DFT results

## TaAu$_{5}$ intermetallic (space group C2/m, no. 12)
DFT-r2SCAN results
mean distance d$_{avg}$ of the 12 nearest atoms from the Au site: 2.957 Å

## AlAu intermetallic (space group Cm, no. 8)
DFT-r2SCAN results
mean distance d$_{avg}$ of the 12 nearest atoms from the Au site: 2.894 Å